First-principles data

Compound	Symmetry	Functional	Net moment [μB per formula unit]
CmSeBr	P2<sub>1</sub>/c	r2SCAN+rVV10	0.00